Compound & Space group & System & Theory & Remark & Result \\
\hline
SrGaBi & Pnma & - & MS1 & - & density of states within about 0.4 eV of the Fermi level 0.203 states/eV per atom \\
PtNi$_3$B$_2$ & Fmm2 & - & r2SCAN & - & density of states within about 0.4 eV of the Fermi level 0.575 states/eV per atom \\
LaScCu3Ni & P3m1 & - & r2SCAN & - & density of states within about 0.4 eV of the Fermi level 0.643 states/eV per atom; energy of mixing from LaScCu4 and LaScNi4 in the P6/mmm structure -3.483 meV/atom \\
Fe$_8$Pt$_3$Ni & Pmmm & V$_\text{Fe}$ (q = 0) defect (site 4 of 5), 48-atom cell & r2SCAN & - & density of states within about 0.4 eV of the Fermi level 0.668 states/eV per atom; spin polarisation near the Fermi level -64.75 %; net spin moment of the cell 101.2 μB; largest spin moment on one atom 3.229 μB \\
BaAg$_2$AlSe$_4$ & I222 & - & PBEsol & - & density of states within about 0.4 eV of the Fermi level 0.306 states/eV per atom \\
CuNi$_3$Sn$_2$Sb & Cm & Ni$_\text{Sn}$ (q = 0) defect (6-fold site), 35-atom cell & r2SCAN+rVV10 & - & density of states within about 0.4 eV of the Fermi level 0.551 states/eV per atom \\
CaCu$_2$O$_3$ & Pmmn & N$_\text{O}$ defect (4-fold site), 1 in 24 & r2SCAN+D3(BJ) & - & density of states within about 0.4 eV of the Fermi level 0.274 states/eV per atom \\
Pd$_6$Ge$_2$As & P31m & Pb$_\text{Ge}$ defect, 1 in 12 & r2SCAN+rVV10 & - & density of states within about 0.4 eV of the Fermi level 0.257 states/eV per atom \\
YAu$_2$Si$_2$ & I4/mmm & - & HSE12s & - & density of states within about 0.4 eV of the Fermi level 0.208 states/eV per atom \\
Cu$_9$ZnGa$_2$ & P4/mmm & Zn$_\text{Cu}$ (q = 0) defect (site 1 of 4), 48-atom cell & r2SCAN & - & density of states within about 0.4 eV of the Fermi level 0.275 states/eV per atom \\
Ca$_3$FeN$_3$ & P6$_3$/m & Ca$_\text{i}$ (q = 0) defect, 28-atom cell & HSE06 & - & density of states within about 0.4 eV of the Fermi level 0.111 states/eV per atom; net spin moment of the cell 0.000 μB; largest spin moment on one atom 3.192 μB \\
C54 titanium disilicide & - & Li$_\text{Ti}$ defect, 25% Li & r2SCAN & - & density of states within about 0.4 eV of the Fermi level 0.352 states/eV per atom \\
TaMo$_2$ & I4/mmm & - & r2SCAN & - & density of states within about 0.4 eV of the Fermi level 0.445 states/eV per atom \\
Mg$_9$In$_2$Sn & P4/mmm & - & r2SCAN+D3(BJ) & - & density of states within about 0.4 eV of the Fermi level 0.352 states/eV per atom \\
YRuZn2 & I4/mmm & - & BLYP & - & density of states within about 0.4 eV of the Fermi level 0.375 states/eV per atom \\
Ag$_4$Zn$_2$Al & Cmmm & - & PBEsol & doubtful & density of states within about 0.4 eV of the Fermi level 0.277 states/eV per atom \\
Cu6ZnO8 & I4/mmm & Se substituting for O, 1 in 16 & WC & - & density of states within about 0.4 eV of the Fermi level 0.439 states/eV per atom \\
TaNi$_6$Ga & P$\bar{6}$m2 & V$_\text{Ni}$ (q = 0) defect (site 1 of 2), 24-atom cell & PBEsol & - & density of states within about 0.4 eV of the Fermi level 0.628 states/eV per atom \\
MgNi3B & Pm-3m & - & HISS & doubtful: the average over energy may be far from the value at the Fermi level itself, and can even change the other way & density of states within about 0.4 eV of the Fermi level 0.435 states/eV per atom \\
Zr4In2N & I41/amd & Hf substituting for Zr (14-fold site), 1 in 16 & r2SCAN+SOC & - & density of states within about 0.4 eV of the Fermi level 0.571 states/eV per atom \\
Sc$_3$As$_2$Te & C2/m & - & LDA & - & density of states within about 0.4 eV of the Fermi level 0.343 states/eV per atom \\
Hf2MnCo3 & P63/mmc & - & SOGGA & not the ground state & density of states within about 0.4 eV of the Fermi level 1.180 states/eV per atom; spin polarisation near the Fermi level -12.90 %; largest spin moment on one atom 2.083 μB \\
Sr2In & P31m & Ag substituting for In (6-fold site), 1 in 9 & OFR2 & - & density of states within about 0.4 eV of the Fermi level 0.932 states/eV per atom \\
URuSn & P31m & In$_\text{Sn}$ defect, 1 in 9 & PBEsol & - & density of states within about 0.4 eV of the Fermi level 1.863 states/eV per atom; spin polarisation near the Fermi level 58.62 %; net spin moment of the cell 11.9 μB; largest spin moment on one atom 1.394 μB \\